Calculated properties

1. hydroxylated monoclinic HfO2(-111), with 2.3 terminal OH and 2.3 bridging OH per nm², after 4.6 exchanges per nm² of OH for F, one impact of a neutral 25 eV Ar atom, incident along the normal, on a line that passes 1.81 Å from O 0.2 Å below the top and 0.91 Å from O 1.0 Å below the top, slab at 0 K: r2SCAN molecular dynamics (remark: not checked against measurements; one trajectory, not a mean) number of the slab's bonds left broken (between the atoms that remain, after relaxing) 0.00
2. Si0.5Ge0.5(100)-(2×1), with one Cl on each dimer atom, etch step (*Si)SiCl3 + HCl(g) → *SiH + SiCl4(g) (HCl breaking the last Si-Si back bond; once the site has reacted with 2 HCl), at the Si that starts bonded to Cl at 2.04, Cl at 2.04, Cl at 2.04 and Si at 2.38 Å, whose 2.38 Å bond breaks, 1.22 nm² cell: rev-vdW-DF2//r2SCAN+rVV10 (remark: r2SCAN+rVV10 missed its lab check on barriers; a higher saddle may lie on the way; a lower path may exist; includes the strain of a crowded layer; may include the relief of strain in an etched pit; one random arrangement of the alloy) reverse barrier (from the adsorbed products) 3.01 eV